DFT results

| crystal | case | method | remark | result |
|---|---|---|---|---|
| amorphous HfO2 with 6.7 OH per nm² | reaction Hf(NMe2)4 → HfC8H24N4(H)* (in which the surface's O-H bond parts, with what it took from the surface in brackets; Hf(NMe2)4 = tetrakis(dimethylamido)hafnium) at a full inhibitor layer of butanoic acid (bound by nPrCOOH + OH* → C4H7O2* + H2O; 5.0 per nm²), less one molecule per cell,, 1.19 nm² cell, gas at 10 Pa | transition-state theory on ωB97M-V//r²SCAN+rVV10 | not checked against measurements; a product has no bond to the surface, and might desorb; one patch of a glass that a learned potential made; the product can fall back, so it assumes a further step that takes 1 s; with estimated vibrations | log10 of the net turnover frequency in s⁻¹ at 150 °C, neglecting competing reactions -20.6; log10 of the net turnover frequency in s⁻¹ at 250 °C, neglecting competing reactions -20.7; log10 of the net turnover frequency in s⁻¹ at 350 °C, neglecting competing reactions -20.7 |
| OH-terminated amorphous SiO2 (4.1 OH nm⁻²) | reaction Ru(tmm)(CO)3 → Ru(tmm)(CO)2* + CO (Ru(tmm)(CO)3 = tricarbonyl(trimethylenemethane)ruthenium) at a full inhibitor layer of (dimethylamino)dimethyl(octyl)silane (bound by SiMe2(nOct)(NMe2) + H* → SiC10H23* + C2H7N; 2.8 per nm²), 1.45 nm² supercell, gas pressure 10 Pa | transition-state theory on optB88-vdW//r²SCAN+rVV10 | not checked against measurements; from a constrained structure, not a true saddle; one patch of a glass that a learned potential made; the final products' energy is unknown; the slab has a lower form; with estimated vibrations | log10 of the net turnover frequency in s⁻¹ at 150 °C, neglecting competing reactions -43.1; log10 of the net turnover frequency in s⁻¹ at 250 °C, neglecting competing reactions -35.2; log10 of the net turnover frequency in s⁻¹ at 350 °C, neglecting competing reactions -29.8 |
| clean tungsten (110) surface | reaction MoO2Cl2 → MoOCl2* + O* at a full inhibitor layer of ethanol (bound by EtOH → C2H5O* + ½ H2; 6.7 per nm²), less one molecule per cell,, 1.48 nm² supercell, gas pressure 10 Pa | transition-state theory on rev-vdW-DF2//r²SCAN+rVV10 | not checked against measurements; from a constrained structure, not a true saddle; other bonds change too; the adsorbed precursor is ionized, so this holds only at about one per cell; the reference layer relaxed to a lower form; the top may be a constrained point on the way into the layer; the top of the way in, as none of the reaction's own was located; with estimated vibrations | log10 of the net turnover frequency in s⁻¹ at 250 °C, neglecting competing reactions 4.1; log10 of the net turnover frequency in s⁻¹ at 400 °C, neglecting competing reactions 3.6; log10 of the net turnover frequency in s⁻¹ at 550 °C, neglecting competing reactions 2.9 |
| bare TiN(100) surface | reaction AlHMe2 → C2H6Al* + H* (by C-H scission, on the surface's metal atoms; AlHMe2 = hydridodimethylaluminium) at a full inhibitor layer of aniline (bound by aniline → C6H6N* + ½ H2; 4.5 per nm²), less one molecule per cell,, 1.78 nm² supercell, gas pressure 10 Pa | transition-state theory on rev-vdW-DF2//r²SCAN+rVV10 | not checked against measurements; assumes that the H is carried off; with estimated vibrations | log10 of the net turnover frequency in s⁻¹ at 150 °C, neglecting competing reactions -14.3; log10 of the net turnover frequency in s⁻¹ at 250 °C, neglecting competing reactions -9.1; log10 of the net turnover frequency in s⁻¹ at 350 °C, neglecting competing reactions -7.1 |
| clean copper (111) surface | reaction AlH3(NMe3) → AlH2(NMe3)* + H* (AlH3(NMe3) = trihydrido(trimethylamine)aluminium) at a full inhibitor layer of butanethiol (bound by BuSH → C4H9S* + ½ H2; 6.1 per nm²), 1.48 nm² supercell, gas pressure 10 Pa | transition-state theory on rev-vdW-DF2//r²SCAN+rVV10 | not checked against measurements; a surface atom is drawn up, over an unknown barrier; from a constrained structure, not a true saddle; the final products' energy is unknown; with estimated vibrations | log10 of the net turnover frequency in s⁻¹ at 150 °C, neglecting competing reactions -37.0; log10 of the net turnover frequency in s⁻¹ at 250 °C, neglecting competing reactions -30.0; log10 of the net turnover frequency in s⁻¹ at 350 °C, neglecting competing reactions -25.1 |